[HSE06] bixbyite In2O3 (Ia-3), Br on O's site, charge +2, spin 1/2, about C1 symmetry, nucleus: O with 4 In at 2.12 to 2.25 Å, 2.69 Å from the atom with the most spin: ¹⁷O HFC principal value Aii (lowest in magnitude) = 2.84 MHz, intermediate-magnitude principal value of the ¹⁷O hyperfine tensor = 3.21 MHz, principal component of A(¹⁷O) with the largest absolute value = -28.3 MHz, core-polarization contribution to the ¹⁷O isotropic hyperfine coupling constant = 8.86 MHz
[rev-vdW-DF2] bare Mo(110) surface, band of the antisymmetric Mo-O stretch of O bonded to C and three Mo (one mode per cell) at the reacting site before the step OMe* → H2C=O* + H* (earlier: OMe is adsorbed alone), A_cell = 1.1 nm² (remark: not checked against measurements): infrared band strength per cell for out-of-plane polarisation = 0.0 km/mol
[HSE06] α-Al2O3 (R-3c), interstitial Ru, charge +3, spin 1/2, about C1 symmetry, nucleus: Al with 6 O at 1.80 to 2.12 Å, 3.49 Å from the atom with the most spin: ²⁷Al nuclear quadrupole coupling constant (NQCC) = 3.07 MHz, EFG asymmetry parameter η = 0.56, Voronoi atomic spin population ρ = 0.003 electrons, PAW-sphere s spin population of the atom = 0.001 electrons, integrated p spin density inside the atomic PAW sphere = 0.001 electrons, d-orbital spin population in the atom's PAW sphere = 0.001 electrons
[r2SCAN on HSE06 geometries] BN (F-43m), C on B's site next to a vacancy of B, charge -1, spin 1/2, about Cs symmetry, nucleus: B with 4 N at 1.51 to 1.59 Å, 1.51 Å from the atom with the most spin: ¹¹B quadrupolar coupling constant CQ = 0.53 MHz, Voronoi atomic spin population ρ = -0.010 electrons
[r2SCAN+rVV10] α-cristobalite SiO2(101) with 4.9 single silanols per nm², reaction O-Hf(NEt2)3* + H → O-Hf(NEt2)2* + HNEt2 (ligand's removal by a hydrogen atom; following O-H* + Hf(NEt2)4 → O-Hf(NEt2)3* + HNEt2; the grafted Hf is bonded to one O and one OH of the surface), 1.63 nm² cell (remark: the surface has already gained unpaired spins): ΔZPE_ads before reaction = 0.16 eV
[HSE06] HfO2 (Pca21, orthorhombic), La_Hf center, charge 0, spin 1/2, about C1 symmetry, nucleus: O with 1 O at 2.08 Å, 2 Hf at 2.09 to 2.10 Å and 1 La at 2.32 Å, with the most spin (remark: a lower, rearranged state exists; the electron may be partly the host's own): isotropic hyperfine parameter a for ¹⁷O = -57.9 MHz, A_dip(¹⁷O) (A∥ = A_iso + 2A_dip) = -87.1 MHz, ¹⁷O CQ = -9.04 MHz, EFG asymmetry parameter η = 0.40, Voronoi atomic spin population ρ = 0.527 electrons, PAW-sphere s spin population of the atom = 0.011 electrons
[RPBE on r2SCAN geometries] NbAl3 (I4/mmm, tetragonal), Mn impurity, chemical potentials bounded by the elemental phases or spontaneous vacancy formation, competing compounds not considered (remark: the same calculation in r2SCAN missed its lab check): equilibrium Ea for Al-vacancy-assisted diffusion from the ground-state site, Nb-rich = 2.72 eV, equilibrium Ea for Al-vacancy-assisted diffusion from the ground-state site, Al-rich = 4.67 eV
[rev-vdW-DF2 + harmonic transition-state theory] outward N diffusion at Al3Ta(110) (Al-terminated), surface coverage of 4.3 N atoms per nm², 3 per supercell, most weakly adsorbed atom going from its most favorable site no deeper than 2.15 Å to its most favorable surface site, the rest left on the surface (remark: not checked against measurements): rate constant at 200 °C expressed as log₁₀(k/s⁻¹) = 2.2, rate constant at 300 °C expressed as log₁₀(k/s⁻¹) = 4.1, rate constant at 400 °C expressed as log₁₀(k/s⁻¹) = 5.4
[r2SCAN+rVV10 on rescaled rev-vdW-DF2 geometries] N diffusing outward at the Ru(10-10) surface, N coverage 10.1 nm⁻² (7 per cell), least strongly bound atom, lowest-energy site at depth 2.15–4.3 Å → lowest-energy subsurface site at depth ≤ 2.15 Å, others stay on the surface (remark: not checked against measurements; the saddle leads to a state with another adatom moved): Ea (overall, without ZPE) = 1.11 eV
[transition-state theory on r2SCAN+rVV10] amorphous SiO2 (OH/Si = 1/6, modeled as Si36O75H6), reaction Si-OH + CH3OH → Si-OCH3 + H2O of one molecule with one Si-OH bond, scission of one typical 1.61 Å bond, first shell of attacked Si: 4 O, of departing O: 1 H + 1 Si, O-centered angle involving this bond 122° (remark: not checked against measurements; the glass is a bond-switching model; the highest of 2 saddles; no tunnelling or back reaction): base-10 logarithm of the ZPE-inclusive rate prefactor in s⁻¹ at 25 °C = 12.0, common logarithm of the rate constant in s⁻¹ at T = 400 °C, given a molecule neighboring the bond = 3.0, log10 per-bond rate (s⁻¹, equilibrated with 1 bar of gas, 400 °C) = -5.2, base-10 logarithm of the ZPE-inclusive rate prefactor in s⁻¹ at 400 °C = 12.1, common logarithm of the rate constant in s⁻¹ at T = 900 °C, given a molecule neighboring the bond = 6.9, log10 per-bond rate (s⁻¹, equilibrated with 1 bar of gas, 900 °C) = -1.4
[r2SCAN on r2SCAN+rVV10 geometries] hydroxyl-covered monoclinic ZrO2(-111) with a bridging OH density of 4.5 × 10¹⁴ cm⁻², O atom (bonded to H and C; donating an H bond to O) of intact adsorbed tBuCOOH, surface coverage 0.75 nm⁻² (remark: at best metastable, as a reacted form is lower): ground-state Bader charge of O = -1.25 e, Bader atomic charge q(O) in the core-hole final state, hole charge counted = -0.74 e, increase in the adsorbate's Bader electron population with the core hole (an overestimate of the charge transfer) = 0.15
[HSE06] ZrSiO4 (I41/amd), Ni on Si's site, with the pure elements as reservoirs (remark: a hybrid suits this metal reservoir poorly; not checked against measurements): E_form at the VBM (q = -3) = 19.68 eV
[LAK + defect scattering theory] Al3Li (Pm-3m), interstitial O next to a vacancy of Li (remark: not checked against measurements; probably only metastable against splitting into two defects): specific residual resistivity (dilute limit) = 7.78 μΩ cm per at.%
[r2SCAN] amorphous In-Zn oxide (In:Zn = 2:1), O atom (bonded to 2 In and 1 Zn at 1.93 to 2.22 Å), defect-free, quenched sample 4 (remark: such values missed their lab check; a learned potential made the glass): ¹⁷O NMR quadrupolar coupling parameter C_Q = 4.03 MHz, EFG asymmetry parameter η = 0.57
[ωB97M-V//ωB97X-D3(BJ)] the gas-phase dissociation Hf(GeH3)(NMe2)3⁺ → Hf(GeH3)(NMe2)2 + NMe2⁺ (rearranged) (remark: not checked against measurements): dissociation energy D_0 = 2.55 eV
[r2SCAN] zincite (ZnO), (N_O + v_Zn) complex, charge +1, C1 symmetry, local vibrational mode: the 3rd highest of 3, in a phonon gap (remark: the defect's name may not fit its relaxed structure): kinetic energy distribution (KED) fraction for the N atom in the defect = 0.71, squared amplitude of the normalized mass-weighted eigenvector on an O atom close to the defect = 0.08, squared amplitude of the normalized mass-weighted eigenvector on a Zn atom 2.14 Å from the defect N = 0.03, fraction of the mode's kinetic energy on one O atom 1.24 Å from the defect N atom = 0.02, squared amplitude of the normalized mass-weighted eigenvector on a Zn atom 2.18 Å from the defect N = 0.02, polar angle θ of the displacement relative to c (defect N) = 29 deg